Computed values

pristine C54 TiSi2(001), C atom (in C3H8N; bonded to 3 H and C) of reacted Ti(NEtMe)4 (split into C9H24N3Ti (on Si and Ti) and C3H8N (on Ti)), 0.64 nm⁻² coverage | r2SCAN ΔSCF on r2SCAN+rVV10 geometries (remark: its lab check passed, but had no case like this; the thin slab distorts; the surface is metastable, as it has a lower form; other products may be lower) | core-level C 1s binding energy (from the Fermi level, calibrated to one measured line) 284.90 eV
hydroxylated α-Al2O3(0001) (15.3 bridging OH/nm²), C atom (bonded to H, 2 C and Mg; one of 2 alike) of intact adsorbed Mg(EtCp)2, 0.73 nm⁻² coverage | PBEsol ΔSCF on r2SCAN+rVV10 geometries (remark: its lab check passed, but had no case like this; partly dissociated, with a bond stretched by over 18%) | core-level C 1s binding energy (from the vacuum level of the adsorbate-free surface, calibrated to one measured line) 286.65 eV
Si0.5Ge0.5(100)-(2×1), with one H on each dimer atom, C atom (in C2H5Zn; bonded to 2 H, C and Zn) of the adsorbed product of the step Si-H* + ZnEt2 → Si-ZnEt* + C2H6, coverage 0.82 per nm² | PBEsol ΔSCF on r2SCAN+rVV10 geometries (remark: its lab check passed, but had no case like this; one random arrangement of the alloy; the product may have lower forms) | core-level C 1s binding energy (from the vacuum level of the adsorbate-free surface, calibrated to one measured line) 288.50 eV
bare Mo(110) slab, C atom (bonded to 3 H and N; one of 3 alike) of intact adsorbed AlH3(NMe3), 0.89 nm⁻² coverage | r2SCAN ΔSCF on r2SCAN+rVV10 geometries (remark: its lab check passed, but had no case like this; at best metastable, as a reacted form is lower; the hole is probably overscreened in this small cell; a charge-transfer final state, so the main line may lie higher) | core-level C 1s binding energy (from the Fermi level, calibrated to one measured line) 287.57 eV
amorphous HfO2 with 6.7 OH per nm², C atom (bonded to 3 H and N; one of 2 alike) of intact adsorbed SiH3(NMe2), coverage 0.84 per nm² | PBEsol ΔSCF on r2SCAN+rVV10 geometries (remark: its lab check passed, but had no case like this; one small patch, and a learned potential made the glass) | core-level C 1s binding energy (from the vacuum level of the adsorbate-free surface, calibrated to one measured line) 290.38 eV
bare Cu(111), C atom (bonded to 3 H and O; one of 4 alike) of intact adsorbed Ti(OMe)4, coverage 1.14 per nm² | PBEsol ΔSCF on r2SCAN+rVV10 geometries (remark: its lab check passed, but had no case like this; the hole is probably overscreened in this small cell; a charge-transfer final state, so the main line may lie higher) | core-level C 1s binding energy (from the Fermi level, calibrated to one measured line) 286.77 eV
bare Pd(111), C atom (bonded to 3 H and N; one of 8 alike) of intact adsorbed Hf(NMe2)4, coverage 0.95 per nm² | RPBE ΔSCF on r2SCAN+rVV10 geometries (remark: its lab check passed, but had no case like this) | core-level C 1s binding energy (from the Fermi level, calibrated to one measured line) 284.79 eV
clean (111) surface of Cu2O, C atom (in C5HF6O2; bonded to 3 F and C; one of 2 alike) of reacted hexafluoroacetylacetone (enol) (split into C5HF6O2 (on Cu) and H (on O)), 0.81 nm⁻² coverage | r2SCAN ΔSCF on r2SCAN+rVV10 geometries (remark: its lab check passed, but had no case like this; another termination may be more stable; the surface is metastable, as it has a lower form; includes a rearrangement of the slab; other products may be lower; less sure, as electrons probably drifted into a level that the hole pulls down) | core-level C 1s binding energy (from the vacuum level of the adsorbate-free surface, calibrated to one measured line) 297.35 eV